Computed values

| crystal | theory | remark | result |
|---|---|---|---|
| Au (111) deposited on fluorite-type ThO₂ (110) | r2SCAN+rVV10 with HSE06 band edges | - | n-type Schottky barrier 4.12 eV |
| Cmcm NiB(110) on Pnma MoO3(100) | r2SCAN+rVV10 with HSE06 band edges | this method failed a lab check: a barrier's change between two metals on one substrate | n-type Schottky barrier 0.254 eV; p-type Schottky barrier 2.95 eV |
| RhTe (101̄0) (P6₃/mmc)/BAs (110) (F4̄3m) interface | r2SCAN+rVV10 with HSE06 band edges | this method failed a lab check: a barrier's change between two metals on one substrate | n-type Schottky barrier 1.32 eV; p-type Schottky barrier 0.435 eV |
| TaB (010) (Cmcm)/BP (110) (F4̄3m) interface, fit 2 | r2SCAN+rVV10 with HSE06 band edges | this method failed a lab check: a barrier's change between two metals on one substrate | n-type Schottky barrier 1.24 eV; p-type Schottky barrier 0.714 eV |